{"compound": "La2CSe", "space_group": "R-3m", "method": "PET-OMat-S (machine-learned potential)", "bulk modulus [GPa]": 76}
{"compound": "HfS3", "space_group": "P21/m, No. 11", "system": "substitutional Bi on the S site (BiS) (site 3 of 3), sublattice concentration 1/24", "method": "r2SCAN+D3(BJ)", "lattice constant a [Å]": 5.200, "lattice constant b [Å]": 3.592, "lattice constant c [Å]": 9.045, "mean distance from the doped site to its 4 nearest neighbours [Å]": 2.925, "change in volume per atom [%]": 2.780}
{"compound": "HfMnIr2(110) surface", "space_group": "Fm-3m, No. 225", "system": "d_slab = 6.7 Å", "method": "PBEsol", "net magnetic moment [μB per atom]": 0.99}
{"compound": "CaCrF6", "space_group": "R-3, No. 148", "system": "neutral F vacancy (VF), 32-atom simulation cell, with respect to the elemental phases", "method": "HSE06", "remark": "doubtful: it includes the strain energy of another functional's geometry", "formation energy [eV]": 2.59}
{"compound": "CaWO4", "space_group": "C2/c", "system": "Zr substituting for Ca, 1 in 4", "method": "AM05", "remark": "doubtful: the moment doesn't fit the electron count, so bands are partly filled on this k-mesh", "net spin moment of the cell [μB]": 1.114, "largest spin moment on one atom [μB]": 0.686}
{"compound": "SrSnS2(010) surface", "space_group": "Cm, No. 8", "system": "d_slab = 5.9 Å", "method": "HSE06", "calculated band gap [eV]": 2.37}
{"compound": "Ti2CPb", "space_group": "C2/m, No. 12", "method": "HSE12s", "bulk modulus [GPa]": 132}
{"compound": "Pt3Ag5", "space_group": "Cmmm, No. 65", "method": "LDA", "density of states within about 0.4 eV of the Fermi level [states/eV per atom]": 0.560}